crystal & space group & case & theory & density of states within about 0.4 eV of the Fermi level [states/eV per atom] \\
\hline
Mg$_3$HfNi$_8$ & #8 & point defect Va$_\text{Ni}$ (q = 0) (site 1 of 4), 36-atom cell & HSE & 0.525 \\
Ba$_6$RhPd$_2$Au & #146 & point defect N$_\text{i}$ (q = 0), 30-atom cell & r2SCAN+SOC & 0.554 \\
ZrMoS4 & P-3m1 & neutral S vacancy (site 3 of 4), 48-atom cell & r²SCAN & 0.306 \\
Zr$_2$Rh$_3$Si & #166 & - & rev-vdW-DF2 & 0.734 \\